We ran r²SCAN+rVV10 on a lead-for-tin substitution (6-fold site) in Ir₂PdSn₄ (space group R-3m, No. 166) (1 in 16) and found that its electronic density of states near the Fermi level (within about 0.4 eV) is 0.397 states/eV per atom. We ran HSE06 on Ca2AgCu4As3 (space group P-4m2) and found that its electronic density of states near the Fermi level (within about 0.4 eV) is 0.220 states/eV per atom. When Ba2S (space group P4/nmm) is calculated with r²SCAN+SOC, the electronic density of states near the Fermi level (within about 0.4 eV) is 0.761 states/eV per atom. When V₅Se₄ (space group I4/m, No. 87) is calculated with PBEsol, the electronic density of states near the Fermi level (within about 0.4 eV) is 0.719 states/eV per atom. When a neutral Zn-on-Rh antisite in Ca2Rh3Zn (space group R-3m) (24-atom cell) is calculated with r2SCAN, the electronic density of states near the Fermi level (within about 0.4 eV) is 0.658 states/eV per atom. When a neutral tin vacancy defect in ZrPdNiSn (space group F-43m, No. 216) (32-atom cell) is calculated with MS-PBEl, the electronic density of states near the Fermi level (within about 0.4 eV) is 0.501 states/eV per atom. We ran HSE06 on a neutral sulfur vacancy defect in ThAsS (space group P4/nmm, No. 129) (24-atom cell) and found that its electronic density of states near the Fermi level (within about 0.4 eV) is 0.320 states/eV per atom. When TaSe₃ (tantalum triselenide) (space group P2₁/m, No. 11) is calculated with r²SCAN+rVV10, the electronic density of states near the Fermi level (within about 0.4 eV) is 0.172 states/eV per atom. When a neutral silicon vacancy defect (site 7 of 8) in SnSi₈C (space group Cm, No. 8) (30-atom cell) is calculated with mBEEF, the electronic density of states near the Fermi level (within about 0.4 eV) is 0.288 states/eV per atom. We ran r2SCAN on Ga substituting for As in Cu3AsS4 (space group I-42m) (1 in 5) and found that its electronic density of states near the Fermi level (within about 0.4 eV) is 0.356 states/eV per atom. When Sr2NiAgAl4 (space group Pm) is calculated with r2SCAN, the electronic density of states near the Fermi level (within about 0.4 eV) is 0.437 states/eV per atom. When Ir₉FeSn₈ (space group Cm, No. 8) (far pair) is calculated with LDA, the electronic density of states near the Fermi level (within about 0.4 eV) is 0.533 states/eV per atom, the spin polarisation near the Fermi level is -3.14 %, the net magnetic moment of the simulation cell (spin only) is 7.498 μB and the largest on-site spin moment is 2.906 μB. When a neutral O vacancy in CaNi3O4 (space group Pm-3n) (32-atom cell) is calculated with r²SCAN+rVV10, the electronic density of states near the Fermi level (within about 0.4 eV) is 0.372 states/eV per atom. When Sn substituting for Pd in B2 MnPd (space group Pm-3m) (1 in 16) is calculated with PBEsol (remark: not the ground state), the electronic density of states near the Fermi level (within about 0.4 eV) is 0.600 states/eV per atom, the spin polarisation near the Fermi level is -43.20 %, the net magnetic moment of the simulation cell (spin only) is 68.88 μB and the largest on-site spin moment is 3.968 μB. We ran r2SCAN on neutral nitrogen in an interstitial position in Ti₂Ir₉Ni (space group P4/mmm, No. 123) (48-atom cell) and found that its electronic density of states near the Fermi level (within about 0.4 eV) is 0.862 states/eV per atom. We ran GAM on a neutral antimony vacancy defect (site 1 of 5) in Ga₈As₃Sb₅ (space group Pm, No. 6) (32-atom cell) (remark: doubtful: a label or description may not fit the structure that was computed) and found that its electronic density of states near the Fermi level (within about 0.4 eV) is 0.233 states/eV per atom. We ran r2SCAN on neutral aluminum on the gallium site in Sr₅Ga₂Al₃Sn (space group P-6m2, No. 187) (33-atom cell) and found that its electronic density of states near the Fermi level (within about 0.4 eV) is 0.331 states/eV per atom. We ran HSE06 on Mg₂Ga (space group P-62m, No. 189) and found that its electronic density of states near the Fermi level (within about 0.4 eV) is 0.275 states/eV per atom. We ran r2SCAN on yttrium at a substitutional site in rhombohedral antimony (3.12% Y) and found that its electronic density of states near the Fermi level (within about 0.4 eV) is 0.170 states/eV per atom. We ran LDA on a lead-for-silicon substitution in Ir₂Si (space group Fm-3m, No. 225) (1 in 8) and found that its electronic density of states near the Fermi level (within about 0.4 eV) is 0.840 states/eV per atom. We ran PBEsol on a neutral nickel vacancy defect (site 1 of 3) in Ni₇Sn (space group P-6m2, No. 187) (24-atom cell) and found that its electronic density of states near the Fermi level (within about 0.4 eV) is 1.391 states/eV per atom, its spin polarisation near the Fermi level is -38.87 %, its net magnetic moment of the simulation cell (spin only) is 7.228 μB and its largest on-site spin moment is 0.622 μB. When a neutral silver vacancy defect in CaAg₂Cu₉ (space group C2/m, No. 12) (36-atom cell) is calculated with PBEsol, the electronic density of states near the Fermi level (within about 0.4 eV) is 0.334 states/eV per atom. When a germanium-for-indium substitution in InBi (indium bismuthide) (space group P-6m2, No. 187) (1 in 18) is calculated with r2SCAN (remark: doubtful: the cells may differ in a second way, such as a distortion that only some of them made, so their differences needn't come from the stated change), the electronic density of states near the Fermi level (within about 0.4 eV) is 0.480 states/eV per atom. When a neutral strontium vacancy defect in Sr₃PdSn₃Bi₂ (space group P31m, No. 157) (27-atom cell) is calculated with r2SCAN, the electronic density of states near the Fermi level (within about 0.4 eV) is 0.423 states/eV per atom. We ran PBEsol on CuMnFe₄O₈ (space group F-43m, No. 216) and found that its electronic density of states near the Fermi level (within about 0.4 eV) is 0.794 states/eV per atom, its spin polarisation near the Fermi level is -73.10 % and its largest on-site spin moment is 3.573 μB. We ran HSE06 on NbWAlC (space group P-3m1) and found that its electronic density of states near the Fermi level (within about 0.4 eV) is 0.322 states/eV per atom. When K substituting for Ba (site 2 of 2) in Ba3ScZr2O9 (space group P-3m1) (1 in 6) is calculated with rev-vdW-DF2, the electronic density of states near the Fermi level (within about 0.4 eV) is 0.660 states/eV per atom. We ran MS0 on a hafnium-for-zirconium substitution in ZrTa₂AlC₂ (space group P6₃/mmc, No. 194) (1 in 8) and found that its electronic density of states near the Fermi level (within about 0.4 eV) is 0.279 states/eV per atom. We ran BLYP on Ba₂Zn₂GeSi (space group P-6m2, No. 187) and found that its electronic density of states near the Fermi level (within about 0.4 eV) is 0.327 states/eV per atom. We ran r²SCAN+rVV10 on a nickel-for-cobalt substitution in W₂IrCo (space group P4/mmm, No. 123) (1 in 8) and found that its electronic density of states near the Fermi level (within about 0.4 eV) is 0.502 states/eV per atom. We ran HSE06 on Au₈CuGe₂ (space group C2/m, No. 12) and found that its electronic density of states near the Fermi level (within about 0.4 eV) is 0.250 states/eV per atom. When a bismuth-for-silicon substitution in beta-zirconium monosilicide (space group Cmcm, No. 63) (1 in 12) is calculated with OFR2, the electronic density of states near the Fermi level (within about 0.4 eV) is 0.415 states/eV per atom.